When tetragonal TaW4Ru3 intermetallic (P4/mmm) is calculated with PBE, the ΔH_f is 0.07 eV/atom.